formula & symmetry & functional & result \\
\hline
AlAuS$_2$ & P2/c & HSE06 & calculated energy gap 1.3 eV \\
AlPt$_2$Li$_4$Ge & P-4m2 & r²SCAN & number of 4p electrons per germanium atom in filled states 3.3; occupied Ge 4p band center relative to the Fermi level -3.42 eV \\
CuVSi & Pnma & r²SCAN & plasma energy ħω_p 1.30 eV; v$_F$,rms 1.75 ×10⁵ m/s; ρλ 55.4 ×10⁻¹⁶ Ω m²; smallest principal plasma frequency 1.21 eV; maximum plasma frequency 1.36 eV; best-axis ρλ 52.2 ×10⁻¹⁶ Ω m² \\
CdMgO$_2$ & R-3m & r2SCAN shifted to the HSE06 gap & refractive index n (λ → ∞) 1.98; electronic dielectric constant 3.92; real part of the complex refractive index at 589 nm 2.03; long-wavelength birefringence 0.073; optical anisotropy Δn (589 nm) 0.084; Abbe's number 22 \\